isolated slab with 6 metal-atom layers built from bulk ferroelectric Pca21 Hf0.5Zr0.5O2 in the (100) orientation, P along c, Hf and Zr in alternate planes, 1×2 periodicity, bare slab, doping 2 Nd_Hf and 1 V_O per 51 Å², dopant sites in the second cation plane from the face with the lower vacuum level before doping by r2SCAN on r2SCAN+rVV10 geometries (remark: not checked against measurements; the doped film is only metastable) => Nd incorporation energy from hexagonal Nd2O3 with monoclinic HfO2 formed 0.690 eV per Nd, change in vacuum level difference upon doping (initially higher-E_vac face minus initially lower-E_vac face) 0.84 eV